Calculated properties

HSE06 run on orthorhombic ordered In0.5Al0.5P0.25Sb0.5As0.25 (Pmm2) finished: formation energy = -0.33 eV per atom
HSE06 run on MgS (P42/mnm) finished: calculated smallest direct gap = 4.514 eV
vdW-DF3-opt1 run on triclinic O4Pb2Sn (P1) finished: volume = 17.7 Å³ per atom
vdW-DF3-opt1 run on hexagonal MgRuSc (P-62m) finished: formation energy = -0.23 eV per atom
r2SCAN run on rhombohedral LiSe3Ta (R3c) finished: hole mass (harmonic mean over directions) = 0.529 m_e
PBEsol run on monoclinic ordered GaP0.5Sb0.5 (C2/m) finished: lattice constant a = 6.338 Å, lattice constant b = 3.679 Å, lattice constant c = 7.108 Å, density = 6.159 g/cm³, mean distance to the nearest neighbour = 2.618 Å, β of the conventional cell = 108.1 °
MACE-MPA-0 (machine-learned potential) run on tetragonal C2MoSiTa2 (I4mm) finished: elastic constant C44 = 48.96 GPa, Poisson's ratio (Hill average) = 0.343, longitudinal speed of sound in a polycrystal = 5.748 km/s, transverse speed of sound in a polycrystal = 2.812 km/s, elastic Debye temperature = 396.4 K
PET-OMAD-S (machine-learned potential) run on tetragonal AsCu2SiSr (I4mm) finished: volume = 17.4 Å³ per atom
HSE06 run on Cs2TlCl3 (Immm), +1.5% biaxial strain in the (001) plane, other dimensions held (remark: without LO-TO splitting) finished: highest zone-center phonon frequency = 117 cm⁻¹
BLYP run on MgNiP (P63/mmc) finished: density of states within about 0.2 eV of the Fermi level = 0.534 states/eV per atom
LDA run on tetragonal LaY (P4/mmm) finished: density of states within about 0.4 eV of the Fermi level = 1.398 states/eV per atom
PET-OMAD-S (machine-learned potential) run on arsenopyrite-type FeSSb (remark: without LO-TO splitting) finished: highest zone-center phonon frequency = 417 cm⁻¹
r2SCAN run on Na3HF2 (Immm), +0.8% uniaxial strain along [001] finished: volume = 12.6 Å³ per atom
HSE06 run on tetragonal Al5Co4Pt (P4/mmm) (remark: without LO-TO splitting) finished: highest zone-center phonon frequency = 443 cm⁻¹
PBEsol run on Cs4TlI4Cl (I4), +1.6% uniaxial strain along [100] finished: volume = 51.0 Å³ per atom
SevenNet-l3i5 (machine-learned potential) run on trigonal Al3Ca3NbO14Si2 (P321) finished: formation energy = -2.98 eV per atom
PBEsol run on tetragonal AuInSn (P4_2/mmc) (remark: without LO-TO splitting) finished: highest zone-center phonon frequency = 145 cm⁻¹
r2SCAN run on tetragonal ordered Ta0.5Nb0.5Cr2 (I-4m2) finished: volume = 13.7 Å³ per atom
PBEsol run on orthorhombic GeHfPd (Pnma) finished: volume = 16.4 Å³ per atom
r2SCAN run on MoPd4 (I4/m), +2% biaxial strain in the (001) plane finished: density of states within about 0.2 eV of the Fermi level = 0.772 states/eV per atom, energy relative to the unstrained cell = 7.659 meV/atom, mean in-plane stress, positive in tension = 3.918 GPa
PBEsol run on triclinic ordered CuIn0.5Al0.5Se0.5S1.5 (P1) finished: hole mass (harmonic mean over directions) = 0.389 m_e, shear modulus (Hill average) = 29.23 GPa, Young's modulus (Hill average) = 78.05 GPa, highest zone-centre vibration of the computed cell = 415.6 cm⁻¹, energy of mixing from Cu2InAlS4 and Cu2InAlSe4 in the I-4 structure = 3.222 meV/atom, Poisson's ratio (Hill average) = 0.335
AM05 run on rhombohedral La2Te3 (R-3c) finished: calculated smallest direct gap = 1.760 eV [observed: La2Te3 (I-43d): band gap 1.4 eV]
PET-OMAD-S (machine-learned potential) run on rock salt AlN, uniaxially strained by +1.6% along [111], zero transverse strain finished: energy relative to the unstrained cell = 4.169 meV/atom, uniaxial stress, positive in tension = 9.994 GPa
r2SCAN run on tetragonal ordered TiIn0.5Ga0.5 (P4/mmm) finished: lowest optical phonon at the zone centre (negative if imaginary) = 103.9 cm⁻¹